At the vdW-DF level, Nb2Co2In in P4/mbm, No. 127 shows a DOS within ~0.2 eV of E_F of 0.739 states/eV per atom.
At the SOGGA level, the (101) facet of Hf5Te4 in I4/m, No. 87 (7.0 Å thick film) shows a DOS within ~0.2 eV of E_F of 0.810 states/eV per atom.
At the PBEsol level, the (10-10) facet of RhZn2Al6 in P-62m, No. 189 (6.1 Å thick film) shows a DOS within ~0.2 eV of E_F of 0.502 states/eV per atom.
According to optB88-vdW, the (010) facet of sodium nickelate (NaNiO2) in Pmmn, No. 59 (6.8 Å thick film) has a DOS within ~0.2 eV of E_F of 0.471 states/eV per atom, a spin polarization near the Fermi level of 76.59 % and a highest spin moment of any atom of 0.505 μB.
According to HSE06, IrRh4 in I4/m, No. 87 has a DOS within ~0.2 eV of E_F of 0.926 states/eV per atom.
At the r2SCAN level, Pt4Ni5 in I4/mmm, No. 139 shows a DOS within ~0.2 eV of E_F of 1.150 states/eV per atom, a spin polarization near the Fermi level of -73.78 % and a highest spin moment of any atom of 0.987 μB.
At the TASK level, the (001) facet of Cr2As in P4/nmm, No. 129 (12.4 Å thick film) shows a DOS within ~0.2 eV of E_F of 0.932 states/eV per atom, a spin polarization near the Fermi level of 46.52 % and a highest spin moment of any atom of 3.620 μB.
According to r2SCAN, the (100) facet of Y2Cu2O5 in C2/m, No. 12 (17.2 Å thick film) has a DOS within ~0.2 eV of E_F of 0.289 states/eV per atom.